Computed values

orthorhombic Hf$_{0.5}$Zr$_{0.5}$O$_2$ slab between the (111) surfaces of two TiN electrodes, with a further 5.6 O atoms per square nanometre, Ti atom (bonded to 3 N at 2.06 to 2.08 Å and 3 O at 2.12 to 2.33 Å; in the electrode's outer plane that the polarization points away from) in a stack by LAK ΔSCF on r²SCAN geometries (remark: atoms' shifts narrowly missed their lab check; one small model of the interface; the oxide has a head-to-head domain wall) -> core-level Ti 2p3/2 binding energy (from the Fermi level, calibrated to one measured line) 454.96 eV, core-level Ti 2p binding-energy shift (relative to the mean line inside the electrode) -0.06 eV